Compound, Case, Method, Remark, Result
amorphous SiO2 with 4.1 OH per nm², "reaction Ir(MeCp)(chd) → Ir(MeCp)* + chd (Ir(MeCp)(chd) = (1,3-cyclohexadiene)(methylcyclopentadienyl)iridium), 1.45 nm² cell", rev-vdW-DF2//r2SCAN+rVV10, r2SCAN+rVV10 missed its lab check on barriers; one patch of a glass that a learned potential made; the products lie above the transition state; the slab has a lower form, activation barrier from the adsorbed state 2.03 eV; saddle-point energy relative to the isolated reactants 1.02 eV
"TiN (100), bare", "reaction Hf(MeCp)2Me2 → Hf(MeCp)2Me* + Me* (Hf(MeCp)2Me2 = dimethylbis(methylcyclopentadienyl)hafnium), 1.78 nm² cell", r2SCAN+rVV10, "this method missed its lab check on barriers; from a constrained structure, not a true saddle; its electronic state is in doubt", activation barrier from the adsorbed state 1.13 eV; saddle-point energy relative to the isolated reactants -0.10 eV
"aminated monoclinic HfO2(001), with 3.8 bridging NH2 and 3.8 bridging OH per nm²", "reaction N-H* + HfCl4 → N-HfCl3* + HCl, 1.06 nm² cell", rev-vdW-DF2//r2SCAN+rVV10, r2SCAN+rVV10 missed its lab check on barriers; the slab has a lower form, activation barrier from the adsorbed state 1.45 eV; saddle-point energy relative to the isolated reactants -0.50 eV
clean (10-10) facet of Ru, "reaction [C6H6N]* + MoCl5 → Cl* + [C6H6N]MoCl4* at a full inhibitor layer of aniline (bound by aniline → C6H6N* + ½ H2; 3.3 per nm²), 0.92 nm² cell", optB88-vdW//r2SCAN+rVV10, "not checked against measurements; its electronic state is in doubt; r2SCAN+rVV10's magnetism here may be an artefact; the adsorbed precursor is ionized, so this holds only at about one per cell", activation barrier from the adsorbed state 0.62 eV